crystal  case  functional  remark  result
amorphous indium zinc oxide with an atomic In:Zn ratio of 1:5  O atom (neighbours Zn at 1.96 Å (which has 4 O), Zn at 1.99 Å (4 O), In at 2.12 Å (5 O), Zn at 2.19 Å (5 O)), defect-free, quenched sample 1, rearranged to a lower-energy structure, broadened by 1 eV, energy axis aligned to the experimental ZnO peak  r²SCAN with half a core hole  not checked against measurements; a learned potential made the glass  peak cross-section of the O K-edge absorption (1st of 3 peaks) 1.05 Mb; peak cross-section of the O K-edge absorption (2nd of 3 peaks) 1.11 Mb; peak cross-section of the O K-edge absorption (3rd of 3 peaks) 0.44 Mb
amorphous 2:1:3 indium-gallium-zinc oxide  O atom (neighbours Ga at 1.84 Å (which has 4 O), In at 2.13 Å (5 O), In at 2.15 Å (5 O); 2.36 Å from the defect) at an O vacancy (charge 0; the missing O was bonded to 1 In, 1 Ga and 2 Zn; nearest metals Zn at 1.6 Å, Zn at 1.6 Å, In at 2.0 Å, Ga at 2.3 Å and Zn at 3.3 Å), convolved with a 1 eV broadening function, energies calibrated on the observed peak of ZnO  r²SCAN with a full core hole  not checked against measurements; a learned potential made the glass  peak cross-section of the O K-edge absorption (1st of 2 peaks) 0.75 Mb; peak cross-section of the O K-edge absorption (2nd of 2 peaks) 0.97 Mb
amorphous indium gallium oxide with an atomic In:Ga ratio of 1:1  O atom (neighbours Ga at 1.83 Å (which has 4 O), Ga at 1.86 Å (5 O), In at 2.16 Å (6 O)), defect-free quenched configuration #6, spectral broadening 1 eV, measured ZnO peak used as the energy calibration standard  r²SCAN with a full core hole  not checked against measurements; a learned potential made the glass  peak cross-section of the O K-edge absorption (1st of 3 peaks) 1.09 Mb; peak cross-section of the O K-edge absorption (2nd of 3 peaks) 1.00 Mb; peak cross-section of the O K-edge absorption (3rd of 3 peaks) 0.64 Mb
amorphous In-Ga-Zn oxide (In:Ga:Zn = 3:2:1)  O atom (neighbours Zn at 1.90 Å (which has 4 O), In at 2.08 Å (5 O), In at 2.10 Å (6 O)), defect-free, quenched sample 6, 1 eV broadening, energy scale calibrated to ZnO's measured peak  r²SCAN with a full core hole  not checked against measurements; a learned potential made the glass  peak cross-section of the O K-edge absorption (1st of 2 peaks) 0.86 Mb; peak cross-section of the O K-edge absorption (2nd of 2 peaks) 0.95 Mb
amorphous 2:3:1 indium-gallium-zinc oxide  O atom (neighbours Zn at 1.97 Å (which has 4 O), Zn at 2.05 Å (6 O), In at 2.08 Å (6 O), In at 2.09 Å (5 O)), defect-free quenched configuration #1, spectral broadening 1 eV, measured ZnO peak used as the energy calibration standard  r²SCAN with a full core hole  not checked against measurements; a learned potential made the glass  peak cross-section of the O K-edge absorption (1st of 3 peaks) 1.08 Mb; peak cross-section of the O K-edge absorption (2nd of 3 peaks) 0.92 Mb; peak cross-section of the O K-edge absorption (3rd of 3 peaks) 0.34 Mb
amorphous In-Ga-Zn oxide (In:Ga:Zn = 1:4:1)  O atom (neighbours Ga at 1.85 Å (which has 4 O), Ga at 1.91 Å (5 O), Ga at 2.05 Å (5 O); 2.34 Å from the defect) at an O vacancy (charge +2; the missing O was bonded to 1 In and 2 Ga; nearest metals Ga at 2.1 Å, Ga at 2.3 Å, Ga at 2.5 Å, In at 2.9 Å and Ga at 2.9 Å), 1 eV broadening, energy scale calibrated to ZnO's measured peak  r²SCAN with half a core hole  not checked against measurements; a learned potential made the glass  peak cross-section of the O K-edge absorption (1st of 2 peaks) 1.15 Mb; peak cross-section of the O K-edge absorption (2nd of 2 peaks) 0.87 Mb
amorphous Ga-Zn oxide (Ga:Zn = 2:1)  O atom (neighbours Ga at 1.82 Å (which has 4 O), Ga at 1.91 Å (4 O), Ga at 1.92 Å (4 O); 1.72 Å from the defect) at an O vacancy (charge +2; the missing O was bonded to 2 Ga and 1 Zn; nearest metals Ga at 1.8 Å, Zn at 2.3 Å, Ga at 2.4 Å, Ga at 3.1 Å and Ga at 3.1 Å), 1 eV broadening, energy scale calibrated to ZnO's measured peak  LAK with a full core hole on r²SCAN geometries  not checked against measurements; a learned potential made the glass  peak cross-section of the O K-edge absorption (1st of 2 peaks) 1.57 Mb; peak cross-section of the O K-edge absorption (2nd of 2 peaks) 0.62 Mb
amorphous gallium zinc oxide with an atomic Ga:Zn ratio of 5:1  mean spectrum of 8 random O atoms, defect-free quenched configuration #6, spectral broadening 1 eV, measured ZnO peak used as the energy calibration standard  r²SCAN with a full core hole  not checked against measurements; a learned potential made the glass  peak cross-section of the O K-edge absorption (the only peak) 1.12 Mb
amorphous indium gallium oxide with an atomic In:Ga ratio of 1:5  O atom (neighbours Ga at 1.87 Å (which has 4 O), Ga at 1.88 Å (4 O), Ga at 1.90 Å (4 O)), defect-free, quenched sample 3, rearranged to a lower-energy structure, broadened by 1 eV, energy axis aligned to the experimental ZnO peak  r²SCAN with half a core hole  not checked against measurements; a learned potential made the glass  peak cross-section of the O K-edge absorption (1st of 2 peaks) 1.29 Mb; peak cross-section of the O K-edge absorption (2nd of 2 peaks) 1.45 Mb
amorphous indium zinc oxide with an atomic In:Zn ratio of 1:1  O atom (neighbours In at 2.06 Å (which has 5 O), In at 2.08 Å (5 O), In at 2.36 Å (6 O), In at 2.51 Å (6 O)), defect-free quenched configuration #5, spectral broadening 1 eV, measured ZnO peak used as the energy calibration standard  r²SCAN with half a core hole  not checked against measurements; a learned potential made the glass  peak cross-section of the O K-edge absorption (1st of 3 peaks) 1.20 Mb; peak cross-section of the O K-edge absorption (2nd of 3 peaks) 0.77 Mb; peak cross-section of the O K-edge absorption (3rd of 3 peaks) 0.90 Mb
low-density a-InGaZnO4 (ρ = 4.75 g/cm³)  O atom (neighbours Zn at 1.83 Å (which has 3 O), In at 2.15 Å (6 O), In at 2.20 Å (6 O)), defect-free quenched configuration #8, spectral broadening 1 eV, measured ZnO peak used as the energy calibration standard  LAK with a full core hole on r²SCAN geometries  not checked against measurements; a learned potential made the glass  peak cross-section of the O K-edge absorption (1st of 3 peaks) 0.87 Mb; peak cross-section of the O K-edge absorption (2nd of 3 peaks) 0.73 Mb; peak cross-section of the O K-edge absorption (3rd of 3 peaks) 0.46 Mb
amorphous indium zinc oxide with an atomic In:Zn ratio of 1:2  O atom (neighbours Zn at 1.96 Å (which has 4 O), Zn at 2.00 Å (4 O), Zn at 2.12 Å (5 O), In at 2.23 Å (6 O)), defect-free quenched configuration #4, spectral broadening 1 eV, measured ZnO peak used as the energy calibration standard  LAK with a full core hole on r²SCAN geometries  not checked against measurements; a learned potential made the glass  peak cross-section of the O K-edge absorption (1st of 2 peaks) 1.22 Mb; peak cross-section of the O K-edge absorption (2nd of 2 peaks) 0.73 Mb
amorphous gallium zinc oxide with an atomic Ga:Zn ratio of 1:2  O atom (neighbours Ga at 1.82 Å (which has 4 O), Ga at 1.82 Å (4 O), Zn at 1.93 Å (4 O)), defect-free quenched configuration #6, spectral broadening 1 eV, measured ZnO peak used as the energy calibration standard  LAK with a full core hole on r²SCAN geometries  not checked against measurements; a learned potential made the glass  peak cross-section of the O K-edge absorption (1st of 3 peaks) 1.04 Mb; peak cross-section of the O K-edge absorption (2nd of 3 peaks) 1.03 Mb; peak cross-section of the O K-edge absorption (3rd of 3 peaks) 0.50 Mb
amorphous indium gallium oxide with an atomic In:Ga ratio of 2:1  O atom (neighbours In at 2.13 Å (which has 6 O), In at 2.13 Å (6 O), In at 2.14 Å (5 O), In at 2.45 Å (6 O)), defect-free quenched configuration #7, spectral broadening 1 eV, measured ZnO peak used as the energy calibration standard  r²SCAN with a full core hole  not checked against measurements; a learned potential made the glass  peak cross-section of the O K-edge absorption (1st of 3 peaks) 1.13 Mb; peak cross-section of the O K-edge absorption (2nd of 3 peaks) 0.71 Mb; peak cross-section of the O K-edge absorption (3rd of 3 peaks) 0.79 Mb
amorphous indium gallium oxide with an atomic In:Ga ratio of 1:2  O atom (neighbours Ga at 1.88 Å (which has 4 O), Ga at 1.96 Å (5 O), Ga at 2.03 Å (5 O), In at 2.33 Å (6 O)), defect-free quenched configuration #3, spectral broadening 1 eV, measured ZnO peak used as the energy calibration standard  LAK with a full core hole on r²SCAN geometries  not checked against measurements; a learned potential made the glass  peak cross-section of the O K-edge absorption (1st of 3 peaks) 1.79 Mb; peak cross-section of the O K-edge absorption (2nd of 3 peaks) 0.75 Mb; peak cross-section of the O K-edge absorption (3rd of 3 peaks) 0.45 Mb
amorphous indium gallium oxide with an atomic In:Ga ratio of 3:1  O atom (neighbours Ga at 1.85 Å (which has 4 O), In at 2.14 Å (5 O), In at 2.18 Å (5 O); 2.61 Å from the defect) at an O vacancy (charge 0; the missing O was bonded to 3 In and 1 Ga; nearest metals In at 1.5 Å, In at 2.4 Å, Ga at 2.5 Å, In at 2.6 Å and In at 2.8 Å), convolved with a 1 eV broadening function, energies calibrated on the observed peak of ZnO  r²SCAN with a full core hole  not checked against measurements; a learned potential made the glass; it may ionize in a larger cell; includes a lasting rearrangement of the glass  peak cross-section of the O K-edge absorption (1st of 3 peaks) 1.04 Mb; peak cross-section of the O K-edge absorption (2nd of 3 peaks) 0.81 Mb; peak cross-section of the O K-edge absorption (3rd of 3 peaks) 0.45 Mb
amorphous indium zinc oxide with an atomic In:Zn ratio of 5:1  O atom (neighbours Zn at 2.06 Å (which has 5 O), In at 2.15 Å (5 O), In at 2.24 Å (6 O), In at 2.40 Å (5 O); 3.84 Å from the defect) at an O vacancy (charge 0; the missing O was bonded to 4 In; nearest metals In at 1.8 Å, In at 2.0 Å, In at 2.8 Å, In at 2.8 Å and In at 3.7 Å), convolved with a 1 eV broadening function, energies calibrated on the observed peak of ZnO  LAK with a full core hole on r²SCAN geometries  not checked against measurements; a learned potential made the glass; the structure isn't a minimum in HSE06; it may ionize in a larger cell; includes a lasting rearrangement of the glass  peak cross-section of the O K-edge absorption (1st of 3 peaks) 0.94 Mb; peak cross-section of the O K-edge absorption (2nd of 3 peaks) 0.86 Mb; peak cross-section of the O K-edge absorption (3rd of 3 peaks) 0.75 Mb
amorphous In-Ga-Zn oxide (In:Ga:Zn = 5:1:6)  O atom (neighbours Ga at 1.85 Å (which has 4 O), Zn at 1.94 Å (4 O), In at 2.14 Å (6 O)), defect-free, quenched sample 7, 1 eV broadening, energy scale calibrated to ZnO's measured peak  r²SCAN with a full core hole  not checked against measurements; a learned potential made the glass  peak cross-section of the O K-edge absorption (1st of 2 peaks) 1.12 Mb; peak cross-section of the O K-edge absorption (2nd of 2 peaks) 0.93 Mb
amorphous In-Zn oxide (In:Zn = 2:1)  O atom (neighbours Zn at 1.98 Å (which has 4 O), In at 2.11 Å (5 O), In at 2.16 Å (5 O), In at 2.22 Å (5 O)), defect-free, quenched sample 4, 1 eV broadening, energy scale calibrated to ZnO's measured peak  r²SCAN with half a core hole  not checked against measurements; a learned potential made the glass  peak cross-section of the O K-edge absorption (1st of 2 peaks) 1.40 Mb; peak cross-section of the O K-edge absorption (2nd of 2 peaks) 0.91 Mb
amorphous Ga-Zn oxide (Ga:Zn = 1:1)  O atom (neighbours Ga at 1.85 Å (which has 4 O), Ga at 1.89 Å (4 O), Ga at 1.98 Å (3 O); 3.07 Å from the defect) at an O vacancy (charge 0; the missing O was bonded to 1 Ga and 3 Zn; nearest metals Zn at 1.6 Å, Ga at 1.6 Å, Zn at 1.8 Å, Ga at 3.0 Å and Zn at 3.0 Å), 1 eV broadening, energy scale calibrated to ZnO's measured peak  r²SCAN with a full core hole  not checked against measurements; a learned potential made the glass  peak cross-section of the O K-edge absorption (1st of 2 peaks) 0.96 Mb; peak cross-section of the O K-edge absorption (2nd of 2 peaks) 1.14 Mb
amorphous In2O3  mean spectrum of 8 random O atoms, defect-free, quenched sample 6, 1 eV broadening, energy scale calibrated to ZnO's measured peak  r²SCAN with half a core hole  not checked against measurements; a learned potential made the glass  peak cross-section of the O K-edge absorption (1st of 2 peaks) 1.18 Mb; peak cross-section of the O K-edge absorption (2nd of 2 peaks) 0.84 Mb
amorphous In-Ga-Zn oxide (In:Ga:Zn = 1:3:2)  O atom (of a hydroxyl; neighbours Ga at 1.92 Å (which has 5 O), In at 2.18 Å (5 O); H at 0.980 Å; 0.98 Å from the defect) at interstitial H (charge +1; as a hydroxyl; nearest metals Ga at 2.5 Å, In at 2.6 Å, Zn at 2.7 Å, Ga at 2.9 Å and Ga at 3.3 Å), 1 eV broadening, energy scale calibrated to ZnO's measured peak  LAK with a full core hole on r²SCAN geometries  not checked against measurements; a learned potential made the glass  peak cross-section of the O K-edge absorption (1st of 3 peaks) 1.32 Mb; peak cross-section of the O K-edge absorption (2nd of 3 peaks) 0.86 Mb; peak cross-section of the O K-edge absorption (3rd of 3 peaks) 0.50 Mb
amorphous In-Ga-Zn oxide (In:Ga:Zn = 1:2:1)  O atom (of a hydroxyl; neighbours Ga at 1.95 Å (which has 5 O), Zn at 1.97 Å (4 O); H at 0.990 Å; 0.99 Å from the defect) at interstitial H (charge +1; as a hydroxyl; nearest metals Zn at 2.2 Å, Zn at 2.6 Å, Ga at 2.7 Å, Ga at 2.8 Å and In at 2.9 Å), 1 eV broadening, energy scale calibrated to ZnO's measured peak  r²SCAN with half a core hole  not checked against measurements; a learned potential made the glass  peak cross-section of the O K-edge absorption (1st of 3 peaks) 0.89 Mb; peak cross-section of the O K-edge absorption (2nd of 3 peaks) 1.30 Mb; peak cross-section of the O K-edge absorption (3rd of 3 peaks) 1.19 Mb
amorphous 5:1:3 indium-gallium-zinc oxide  O atom (neighbours Zn at 1.92 Å (which has 4 O), Zn at 1.97 Å (4 O), Zn at 2.00 Å (4 O), In at 2.32 Å (6 O)), defect-free quenched configuration #5, spectral broadening 1 eV, measured ZnO peak used as the energy calibration standard  LAK with a full core hole on r²SCAN geometries  not checked against measurements; a learned potential made the glass  peak cross-section of the O K-edge absorption (1st of 3 peaks) 1.18 Mb; peak cross-section of the O K-edge absorption (2nd of 3 peaks) 0.48 Mb; peak cross-section of the O K-edge absorption (3rd of 3 peaks) 0.40 Mb